{"compound": "rock salt tin selenide", "system": "+2.4% uniaxial strain along [110]", "method": "DFT (PBEsol)", "lowest optical phonon at the zone centre (negative if imaginary) [cm⁻¹]": 23.22}
{"compound": "CaCe2ZrO6", "space_group": "R-3, #148", "method": "DFT (PBEsol)", "formation energy [eV per atom]": -3.26}
{"compound": "silver sulfide", "space_group": "Cmcm, #63", "method": "DFT (PBEsol)", "remark": "without LO-TO splitting", "highest zone-center phonon frequency [cm⁻¹]": 294}
{"compound": "Mg2Zn3Al", "space_group": "R-3m, #166", "system": "+1.6% biaxial strain in the (0001) plane", "method": "DFT (r2SCAN)", "remark": "doubtful: the k-mesh, or the interpolation on it, may be too coarse", "lattice constant c [Å]": 12.59, "shortest distance from Zn to its first shell of neighbours [Å]": 2.595, "strain normal to the (0001) plane [%]": -1.436}